First-principles data

- bare monoclinic HfO2(001), C atom (bonded to 3 H and Ga; one of 2 alike) of intact adsorbed GaMe3, coverage 0.95 per nm²: PBEsol ΔSCF on r2SCAN+rVV10 geometries (remark: its lab check passed, but had no case like this; the surface is metastable, as it has a lower form) E_B(C 1s) (adsorbate-free surface E_vac = 0, calibrated to one experimental line) 289.13 eV
- low quartz SiO2(10-10) with 7.6 vicinal hydroxyls per nm², C atom (bonded to 3 H and In; one of 3 alike) of intact adsorbed InMe3, coverage 0.76 × 10¹⁴ cm⁻²: PBEsol ΔSCF on r2SCAN+rVV10 geometries (remark: its lab check passed, but had no case like this) E_B(C 1s) (adsorbate-free surface E_vac = 0, calibrated to one experimental line) 289.03 eV
- clean monoclinic ZrO2(-111) surface, C atom (bonded to 2 F and C, and to O of the surface) of intact adsorbed hexafluorobutadiene, coverage 0.75 × 10¹⁴ cm⁻²: r2SCAN ΔSCF on r2SCAN+rVV10 geometries (remark: its lab check passed, but had no case like this; at best metastable, as a reacted form is lower) E_B(C 1s) (adsorbate-free surface E_vac = 0, calibrated to one experimental line) 295.87 eV
- OH-terminated amorphous Al2O3 (7.2 OH nm⁻²), C atom (bonded to 2 H, N and C; one of 6 alike) of intact adsorbed Ta(NtBu)(NEt2)3, coverage 0.45 × 10¹⁴ cm⁻²: r2SCAN ΔSCF on r2SCAN+rVV10 geometries (remark: its lab check passed, but had no case like this; one small patch, and a learned potential made the glass; the surface is metastable, as it has a lower form; at best metastable, as a reacted form is lower) E_B(C 1s) (adsorbate-free surface E_vac = 0, calibrated to one experimental line) 289.99 eV